Crystal, Space group, System, Theory, Remark, Result
gas-phase reaction Al(CH3CH(CH3)O)(CH3)2 + Si(NH2)(OSiH3)3 → Al(NHSi(OSiH3)3)(CH3)2 + CH3CH(CH3)OH, -, second reactant: a molecular model of an amino group on oxide; surface modeled: silicon oxynitride, collision-limit rate theory on PW6B95-D3(BJ)//ωB97X-D3(BJ), "not checked against measurements; no saddle was found, and the real rate may be far lower; the pair has a much lower bound form, so the molecule may stay on the site instead; the new group bends back onto the metal, which a surface may not allow; the path was sought to a higher form of the product, so it may be slower", "upper limit to log₁₀ k at 100 °C (high-pressure limit, k in cm³ molecule⁻¹ s⁻¹) -12.9; upper limit to log₁₀ k at 200 °C (high-pressure limit, k in cm³ molecule⁻¹ s⁻¹) -12.4; upper limit to log₁₀ k at 300 °C (high-pressure limit, k in cm³ molecule⁻¹ s⁻¹) -12.1; upper limit to log₁₀ k at 400 °C (high-pressure limit, k in cm³ molecule⁻¹ s⁻¹) -11.9"
gas-phase abstraction dicarbonyl(ethylcyclopentadienyl)rhodium + CH3 → Rh(cyclo[C(CH2CH2)CHCHCHCH])(CO)2 + CH4, -, -, ωB97M-V//ωB97X-D3(BJ), -, Eckart κ(T) for the highest transition state at T = 100 °C 15; Eckart κ(T) for the highest transition state at T = 200 °C 4.7; Eckart κ(T) for the highest transition state at T = 300 °C 2.7; Eckart κ(T) for the highest transition state at T = 400 °C 2.1
"thermal atomic layer deposition of MoSi2 on the Si-terminated (10-11) surface of hexagonal MoSi2 using sequential MoCl4, SiH4 and H2 pulses", -, "doses: 10 Pa for 2 s then 100 Pa for 10 s then 100 Pa for 10 s, with 5 s purges", a mean-field microkinetic model on RPBE//rev-vdW-DF2 (worse than guessing on published processes), "this model missed its lab check; some by-products' volatility is assumed; saturation is unsure, as dense layers rebuild the surface; self-limited growth; the amount may depend on the film's assumed reach", net number of Mo atoms deposited per unit area per cycle at 400 °C 6.4 atoms/nm²; net number of Si atoms deposited per unit area per cycle at 400 °C 13 atoms/nm²
reaction of SiH2(N(CH3)2)(OCH3) with CH3OH in the gas phase to give SiH(N(CH3)2)(OCH3)2 and H2, -, -, CCSD(T)//ωB97X-D3(BJ), the same calculation in ωB97M-V missed its lab check on activation energies, ΔH‡(298 K) relative to separated reactants on the singlet surface 105.9 kJ mol⁻¹
product complex for the gas-phase ligand-exchange reaction TaH2Br3 + AlH3 → TaH3Br2 + AlH2Br, -, singlet, ωB97X-D3(BJ), -, Al–Br distance (bond formed in the reaction) 2.26 Å; Mayer bond order of the Al–Br bond formed in the reaction 1.13
"the aqueous conversion of [La(C3H3O4)(H2O)8]²⁺ (tricapped trigonal prismatic, singlet, ligand bound by 1 carboxyl O, protonated at carboxyl O) to [La(C3H3O4)(H2O)7]²⁺ (square antiprismatic, singlet, ligand bound by 1 carboxyl O, protonated at carboxyl O)", -, "balanced by liquid water; ligand, in any protonation state: malonate", ωB97M-V/SMD//B3LYP-D4 with no outer waters, not checked against measurements, change in standard Gibbs free energy at 25 °C -2.2 kJ mol⁻¹
"orthorhombic MgZnO2 (Pmc2₁) doped with Nb at 3.12% of the Mg sites, i.e. 6.6×10²⁰ Nb per cm³", -, "ordered alloy, periodic array of neutral dopants, at the undoped r2SCAN lattice, no spin-orbit coupling", TASK on r2SCAN geometries, the same calculation in HSE06 missed its lab check, "calculated carrier-induced bandgap shift at matched electron density (undoped host, uniform neutralising background) -0.048 eV; optical band gap widening (undoped host, same electron concentration, jellium background) 0.652 eV; electron effective mass from the plasma frequency (undoped host in jellium, same n) 0.456 m_0; Drude plasma frequency of the pristine host with the same electron concentration and a uniform compensating background 1.41 eV"
gallium nitride, -, "S_N-H_i pair, net spin 1 μB at charge +1 and 0 μB at charge 0, in a metastable form at charge +1", HISS, one charge is never the lowest (negative U); the pair isn't bound at some charges; such values missed their lab check, PL band width W(0 K) for electron capture by the +1 state 0.62 eV; luminescence band width at 0 K for capture of a hole by the defect with charge 0 0.47 eV
α-AlF3(01-12) at its fivefold site, -, "ligand transfer F* + BCl3 → Cl* + BFCl2, which hands Cl to a top Al atom (originally bonded to 5 F; already with 1 Cl in place of as many F), 1.92 nm² cell", HSE06-D3(BJ)//r2SCAN+rVV10, r2SCAN+rVV10 missed its lab check on barriers; a higher saddle may lie on the way; a more strongly bound state lies off this path; no saddle was found; other bonds change too; the ligand ends on another atom, largest cumulative energy rise from any state to a later one on the reaction and desorption pathway 0.41 eV
RhCl(CO)* → RhCl* + CO* on Rh(211) with 5.6 CO/nm² preadsorbed, -, 1.07 nm² cell, r2SCAN+rVV10//rev-vdW-DF2, the same calculation in rev-vdW-DF2 missed its lab check on clean surfaces' barriers; the saddle has no imaginary mode on a rigid slab; the saddle is mainly another motion than the bond's breaking; the slab's lower magnetic state isn't used, "reverse barrier height, Eb,rev, from products at infinite separation on the surface 0.11 eV; change in apparent activation energy relative to the clean surface, both measured from the gas phase 0.40 eV"
Si(001) with an overlayer of Si2N2O, -, Si atom (bonded to 1 O at 1.66 Å and 3 Si at 2.41 to 2.47 Å; 1.4 Å from the defect's centre; 0.6 Å into the Si from the interface) at an O vacancy (charge 0; 0.1 Å into the Si from the interface) in a stack, HSE06 ΔSCF, atoms' shifts narrowly missed their lab check; one small model of the interface; the frozen core made Si's shifts 12% too large in test molecules, defect-induced shift in the Si 2p binding energy of the same atom -0.52 eV
diffusion of the pair of substitutional Mo and a vacancy on Si sites along the Σ11 (113)[1-10] symmetric tilt grain boundary in fluorite NiSi2, -, -, PBEsol, not checked against measurements; not relaxed in its magnetic state, energy of the defect at the boundary minus that of the same defect in bulk NiSi2 -0.51 eV
adsorbate-free monoclinic HfO2(-111), -, "one impact of a neutral 25 eV C atom, incident along the normal, on a line that passes 0.80 Å from O 1.2 Å below the top and 1.59 Å from Hf 1.2 Å below the top, slab at 0 K", r2SCAN molecular dynamics, "the total energy wasn't well conserved; one trajectory, not a mean", max. recoil energy (target O atoms) 7.51 eV; max. recoil energy (target Hf atoms) 1.03 eV
γ-InSe (R3m) doped with Cd on 2% of the In sites (3.4×10²⁰ cm⁻³), -, "bulk layered crystal, periodic array of neutral dopants, site beside 3 Se and 1 In (in its layer's upper half, along z), at the undoped r2SCAN+rVV10 lattice, site symmetry 3m, no spin-orbit coupling", LAK on r2SCAN+rVV10 geometries, "the same calculation in HSE06 missed its lab check; another form is close in energy, and other methods may prefer it", doping-induced increase in optical bandgap 0.431 eV; hole conductivity effective mass 0.515 m_0; ωp (unscreened) 0.954 eV
zircon-type hafnium silicate, -, "N_O, net spin 1 μB at charge +2 and 0 μB at charge +1, in a metastable form at charge +1", r2SCAN + one-dimensional multiphonon theory with HSE06 coupling, "one charge is never the lowest (negative U); the same atoms are lower as another defect; from an extrapolated curve; such values missed their lab check badly, and real capture can be far faster", "direct multiphonon hole capture cross-section at room temperature, charge state +1 2.7e-19 cm²"
"HfO2:Gd (Pca2₁, 6.25% cation-site substitution, 1.56% of O sites vacant for charge balance)", -, "clamped to the polar phase's (111) plane at 0% biaxial strain, in its own lowest orientation, one quasi-random Hf30Gd2O63 cell", r2SCAN+rVV10, -, V/N_cation 33.58 Å^3; mean biaxial stress (tension positive) 0.2 GPa
layered hexagonal (held flat) ZnO with Be on 25% of the cation sites, -, "clamped to the wurtzite phase's (0001) plane at +2% biaxial strain, one quasi-random Zn36Be12O48 cell", r²SCAN, not checked against measurements, a-axis lattice constant 3.159 Å; c 4.846 Å
the reaction Al(CH3)2* + CuCl* → Al(CH3)2Cl* + Cu* on Al/Cu-terminated θ-CuAl2(101), -, -, r2SCAN+rVV10//rev-vdW-DF2, this method puts whole depositions too far uphill, "reaction energy E_rxn, non-interacting separate adsorbates -0.28 eV"
reaction Al(C2H5)2(EtCp)* → Al(C2H5)(EtCp)* + C2H5* on Al-terminated NiAl(100), -, -, r2SCAN+rVV10//rev-vdW-DF2, "the same calculation in rev-vdW-DF2 missed its lab check; an adsorbate's ring lies on the surface, and has nearly left its metal", activation energy (Ea) relative to the adsorbed reactant state 0.58 eV
(2×1)-reconstructed Si(100) surface with each dimer atom capped by a single Cl, -, "etch step (*O)2(*SiCl)SiCl + Cl2(g) → (*O)2SiCl2 + *SiCl2 (Cl2 breaking the Si-Si dimer bond; O inserted in two of its back bonds), 1.18 nm² cell", transition-state theory on HSE06-D3(BJ)//r2SCAN+rVV10 with a ωB97M-V cluster correction, r2SCAN+rVV10 missed its lab check on barriers; a lower path may exist, decadic logarithm of the barrier-crossing frequency per vacant site in s⁻¹ from the gas at 1 Torr and 25 °C -15.9; decadic logarithm of the barrier-crossing frequency per vacant site in s⁻¹ from the gas at 1 Torr and 250 °C -8.1; decadic logarithm of the barrier-crossing frequency per vacant site in s⁻¹ from the gas at 1 Torr and 600 °C -3.7; decadic logarithm of the barrier-crossing rate constant in s⁻¹ from the adsorbed state at 25 °C -9.0; decadic logarithm of the barrier-crossing rate constant in s⁻¹ from the adsorbed state at 250 °C -0.3
ruthenium aluminide, Pm-3m, Bi_Ru, PBEsol on r2SCAN geometries, not checked against measurements; may not be converged with the cell's size, dissolution energy of Bi with elemental bulk Bi and Ru as reference states 2.58 eV
decomposition of Al(CH3)3* to Al(CH3)2* + CH3* on N(CH3)2-covered Al/Sc-terminated Al3Sc(111) at 4.3 N(CH3)2/nm², -, 1.16 nm² cell, harmonic transition-state theory on r2SCAN+rVV10//rev-vdW-DF2, "the same calculation in rev-vdW-DF2 missed its lab check on clean surfaces' barriers; the surface itself rearranges; the saddle has no imaginary mode on a rigid slab; the layer rearranges into a higher form than its reference, and a lower one may exist; the barrier may be too low, as DFT didn't follow the whole path", log10 of the forward rate coefficient in s⁻¹ at 200 °C -0.8; log10 of the forward rate coefficient in s⁻¹ at 300 °C 1.4; log10 of the forward rate coefficient in s⁻¹ at 400 °C 3.0
gas-phase formation of WBr4I and SiH2BrI from WBr5 and SiH2I2 via ligand exchange, -, -, PBE0-D3(BJ)//ωB97X-D3(BJ), not checked against measurements; strong spin-orbit coupling is left out, heat of reaction ΔH at 298 K -8.6 kJ mol⁻¹
SiH3SiH2SiH2 adsorbed on Ni/Si-terminated NiSi(111) precovered with 1.9 dmap per nm², -, "1.54 nm² cell, dmap: 1-dimethylamino-2-propoxide", r2SCAN+rVV10//rev-vdW-DF2, the same calculation in rev-vdW-DF2 missed its lab check on clean surfaces; the layer has a lower arrangement that the search missed; the clean surface's cell may differ in width, adsorption energy relative to that on the clean surface (positive = destabilized) 0.28 eV
bare Ta(110), -, "C atom (bonded to H and 2 C, and to 2 Ta of the surface; C-C 1.50 Å, C-surface Ta 2.37 to 2.45 Å) of intact adsorbed pyridine, coverage 0.81 per nm²", r2SCAN ΔSCF on r2SCAN+rVV10 geometries, not checked against measurements, "core-level C 1s binding-energy shift (relative to C bonded to H and 2 C in gaseous pyridine, 1.39 and 1.39 Å from its heavy neighbours, after adding the adsorbate-free surface's work function) -1.67 eV; initial-state part of the C 1s shift (relative to C bonded to H and 2 C in gaseous pyridine, 1.39 and 1.39 Å from its heavy neighbours, after adding the adsorbate-free surface's work function) 1.34 eV; final-state (screening) part of the C 1s shift (relative to C bonded to H and 2 C in gaseous pyridine, 1.39 and 1.39 Å from its heavy neighbours, after adding the adsorbate-free surface's work function) -3.01 eV"
carbon, Fd-3m, "Na_C, net spin 3 μB at charge 0 and 2 μB at charge -1", HSE06, the spin is unsure, ΔQ in the one-dimensional configuration coordinate diagram (0/-1) 0.90 amu^½ Å; maximum atomic displacement between charge states 0 and -1 0.16 Å
MoO2Br2 adsorbed on Si-terminated Mo3Si(110) precovered with 7.4 CH3 per nm², -, 1.35 nm² cell, rev-vdW-DF2, "the surface itself rearranges; the layer rearranges into a higher form than its reference, and a lower one may exist; the layer has a lower arrangement that the search missed", adsorbate net charge from Bader charge analysis -2.63 e; work function shift upon adsorption 0.21 eV; largest harmonic frequency of the adsorbed species 744 1/cm
a free-standing (-111) film of 3 cation layers cut from monoclinic (P21/c) Hf0.5Zr0.5O2, -, "Hf and Zr in alternate planes, with 4 × (O replaced by 2 F) on each face per 44 Å² cell", r2SCAN+rVV10, not checked against measurements, diagonal component of the surface stress tensor along the 6.73 Å cell edge (tension positive) -0.25 N/m; surface stress τ transverse to the 6.73 Å unit-cell edge (τ > 0 tensile) -1.32 N/m; magnitude of the surface shear stress along the 6.73 Å cell edge 0.62 N/m
magnesium oxide, -, "Li_Mg, charge +1, spin 1, about Cs symmetry", DD-PBE0 on HSE06 geometries, "HSE06, which gave the structure, may spread the hole too far", summed spin population Σρ(Li) -0.01 electrons; summed spin population Σρ(Mg) -0.05 electrons; summed spin population Σρ(O) 2.06 electrons
zinc-blende AlAs, F-43m, "Cr on Al's site, in its lowest form at each charge", HSE06, not checked against measurements, "acceptor ionization energy (0/-) 0.99 eV; linear pressure coefficient of ε(0/-1) − E_VBM 22 meV/GPa; pressure coefficient of the (0/-1) transition level relative to the conduction band, as depth below the CBM -43 meV/GPa"
Re atom dissolved interstitially in amorphous TiSi, -, "relaxed from the largest voids, mean over sites", r²SCAN, a learned potential made the glass, q_Bader(Re) at the lowest-barrier saddle point -1.23 e; volume of the Bader basin of Re at the easiest hop's saddle 21.7 Å^3; magnetic moment of Re at the easiest hop's saddle 0 μ_B; nearest-neighbor distance of Re at the saddle point of the lowest-barrier hop 2.38 Å
amorphous ternary oxide containing indium and zinc in a mole ratio of 2 to 1, -, "O atom (bonded to 3 In at 2.07 to 2.08 Å), defect-free, quenched sample 5", r²SCAN, such values missed their lab check; a learned potential made the glass, ¹⁷O QCC (C_Q) 3.49 MHz; electric-field-gradient (EFG) asymmetry η 0.45